Computed values

At the r2SCAN level, ZnO (P63mc) with Lu on 2.78% of the Zn sites (1.2×10²¹ cm⁻³) (periodic array of neutral dopants, at the undoped r2SCAN lattice, site symmetry 3m) (remark: not checked against measurements) shows an average bond length around Lu of 2.068 Å, a min. NN distance of Lu of 2.063 Å, a longest first-neighbour distance around the lutetium atom of 2.082 Å, a Lu off-centering distance of 0.06 Å and an average nearest-neighbor distance of the replaced atom in the undoped crystal of 1.973 Å.